Calculations on a 2D sheet of SnPtSSe3 (Pm, No. 6) (4-layer stack) with PBEsol (remark: doubtful) yield a valence band maximum below the vacuum level of 4.80 eV.
With LDA, we obtain for a 2D sheet of hexagonal GaTe (1 layer thick) a valence band maximum below the vacuum level of 5.52 eV. In the lab, GaTe (C2/m) shows an ionisation energy of 4.95 eV.
With HSE06@PBE, we obtain for a sheet of 2H-WSSe (P63mc) (3 layers) (remark: doubtful) a valence band maximum below the vacuum level of 3.85 eV.
Calculations on a sheet of ScInSb2Te6 with PBEsol (remark: doubtful) yield a valence band maximum below the vacuum level of 4.83 eV.